{"formula": "MoTaV", "sg": "Imma", "case": "(2 1 1) slab", "xc": "r2SCAN meta-GGA", "specific surface energy [J/m²]": 3.16}